DFT results

* CrRhNi2 (P4/mmm), Fe substituting for Cr, 1 in 8: PBEsol unit-cell edge length a 3.563 Å, unit-cell edge length c 3.621 Å, mean dopant-site bond length (CN = 12) 2.541 Å, per-atom volume change ΔV/V$_{0}$ -0.138 %